DFT results

## vertical MoSe2/PtTeS heterostructure of monolayers
r2SCAN+rVV10 results
binding energy Eb: 16.8 meV Å⁻²
interlayer distance: 3.37 Å
interface dipole: -0.256 eV

## ZrNI on WSe2
r2SCAN+rVV10 results
binding energy Eb: 16.1 meV Å⁻²
interlayer distance: 3.66 Å
interface dipole: -0.0586 eV